First-principles data

hybrid DFT (HSE06) gives NiLuLiGe (F-43m) an electron effective mass of 0.41 electron masses.

DFT (r2SCAN) predicts that PdBaO3 (P63/mmc) has an electron effective mass of 1.06 electron masses.

rVV10 gives C22H24S2 (P-1) (at 3 GPa) an electron effective mass of 5.45 electron masses.

HSE06+D3 predicts that C13H12N2O2 (P-1) (+2.4% biaxial strain in the (001) plane, other dimensions held) has an electron effective mass of 7.37 electron masses.

hybrid DFT (HSE06) gives kesterite-type SnHgCu2Se4 an electron effective mass of 0.05 electron masses.

r2SCAN+rVV10+SOC gives C14H24Sn2 (C2/m) (on the lattice of C14H24Ge2) (remark: doubtful) an electron effective mass of 2.01 electron masses.

optB88-vdW predicts that C16H6S6 (C2/c) has an electron effective mass of 3.11 electron masses.

r2SCAN+D3(BJ) predicts that InSbS3 (P3m1) has an electron effective mass of 0.26 electron masses.

BEEF-vdW gives Ga3B2As4Sb (Cm) (remark: doubtful) an electron effective mass of 0.22 electron masses.

AM05 gives CaIn2CdCl6 (R3) an electron effective mass of 1.00 electron masses.

MVS gives hexagonal delafossite CuYO2 (-1.2% biaxial strain in the (10-10) plane) an electron effective mass of 0.78 electron masses.

DFT-LDA gives Re2Nb2S7Te (Pm) an electron effective mass of 0.60 electron masses.

DFT (r2SCAN) gives Al3Ga5As8 (R3m) (+1% uniaxial strain along [11-20]) an electron effective mass of 0.08 electron masses.

DFT (r2SCAN) gives TiCs2F2Cl4 (C2/m) (remark: doubtful) an electron effective mass of 3.10 electron masses.

TASK predicts that TiGe2O6 (P-31m) (remark: doubtful) has an electron effective mass of 1.57 electron masses.

LDA (VWN) gives AlPSnS (P3m1) (remark: doubtful) an electron effective mass of 0.40 electron masses.